Simulation summary

HSE06 hybrid DFT run on ordered Hf0.5Zr0.5O2 (I4_1/a), O_i^{×} center, 24-atom cell finished: calculated largest gap near E_F = 5.825 eV, calculated energy of the lowest unoccupied state relative to the highest occupied state = 5.825 eV
HSE06 hybrid DFT run on Mn2NiO3 (P-3m1), O_i^{×} center, 48-atom cell finished: calculated largest gap near E_F = 2.012 eV, calculated energy of the lowest unoccupied state relative to the highest occupied state = 2.012 eV, total spin magnetic moment of the cell = 2 Bohr magnetons, highest spin moment of any atom = 4.157 Bohr magnetons
DFT (PBE) run on TiO2 (P6222) finished: calculated largest gap near E_F = 3.358 eV, calculated energy of the lowest unoccupied state relative to the highest occupied state = 3.358 eV [expt.: TiO2 (anatase, I41/amd): band gap 3.2 eV]
B3LYP run on Cu2InAlO4 (P-3m1), Cu_In^{×} center, 32-atom cell finished: calculated largest gap near E_F = 1.303 eV, calculated energy of the lowest unoccupied state relative to the highest occupied state = 0.968 eV, highest spin moment of any atom = 0.876 Bohr magnetons
HSE06 hybrid DFT run on Sn3GeSi2 (P3m1) finished: calculated largest gap near E_F = 0.770 eV, calculated energy of the lowest unoccupied state relative to the highest occupied state = 0.770 eV
DFT (PBEsol) run on RbLiSe (P4/nmm), Pt_Li center, 1 in 8 finished: calculated largest gap near E_F = 0.731 eV, calculated energy of the lowest unoccupied state relative to the highest occupied state = 0.000 eV
DFT (PBEsol) run on PbSO3 (P21/m), neutral O vacancy (site 1 of 2), 40-atom cell finished: calculated largest gap near E_F = 2.194 eV, calculated energy of the lowest unoccupied state relative to the highest occupied state = 2.194 eV
HSE06 hybrid DFT run on ordered In0.5Al0.5N (Cm), Si_N center (site 2 of 6), 1 in 18 finished: calculated largest gap near E_F = 0.540 eV, calculated energy of the lowest unoccupied state relative to the highest occupied state = 0.349 eV, total spin magnetic moment of the cell = 1 Bohr magnetons, highest spin moment of any atom = 0.203 Bohr magnetons [expt.: In0.5Al0.5N (alloy, wurtzite, P63mc): optical gap 2.56 eV (film, sputtered on sapphire, degenerate n-type 10^20-10^21 cm-3, Burstein-Moss shifted)]
DFT (PBEsol) run on AlBN2 (P3m1), under -1.6% of biaxial strain in the (0001) plane finished: calculated largest gap near E_F = 3.782 eV, calculated energy of the lowest unoccupied state relative to the highest occupied state = 3.782 eV
HSE06@PBE run on silica (P3_121), V_O^{×} center, 27-atom cell finished: calculated largest gap near E_F = 7.110 eV, calculated energy of the lowest unoccupied state relative to the highest occupied state = 7.110 eV [expt.: undoped SiO2 (quartz, P3121): band gap 9.0 eV (approximate)]
DFT (PBEsol) run on ordered Ge1.5Si1.5N4 (P-6), Bi_Ge center, 1 in 6 finished: calculated largest gap near E_F = 1.115 eV, calculated energy of the lowest unoccupied state relative to the highest occupied state = 0.000 eV
B3LYP run on InGa2Al2N5 (R3m), V_Ga^{×} center (site 2 of 2), 30-atom cell finished: calculated largest gap near E_F = 1.271 eV, calculated energy of the lowest unoccupied state relative to the highest occupied state = 0.820 eV, total spin magnetic moment of the cell = 2.997 Bohr magnetons, highest spin moment of any atom = 0.519 Bohr magnetons
MS2 run on Rb2Mg2SbBi (P4mm), Na_Mg center, 1 in 8 finished: calculated largest gap near E_F = 0.804 eV, calculated energy of the lowest unoccupied state relative to the highest occupied state = 0.000 eV
PBE0 run on MgZn5O6 (P3m1), N substituting for O (site 5 of 6), 16.7% N finished: calculated largest gap near E_F = 0.925 eV, calculated energy of the lowest unoccupied state relative to the highest occupied state = 0.000 eV
HSE06@PBE run on silver tetrafluoroaurate (I4/mcm) (remark: doubtful) finished: calculated largest gap near E_F = 2.754 eV
DFT (PBE) run on AlGaMgO4 (R3m), Ge_Al center, 1 in 4 finished: calculated largest gap near E_F = 1.421 eV, calculated energy of the lowest unoccupied state relative to the highest occupied state = 0.000 eV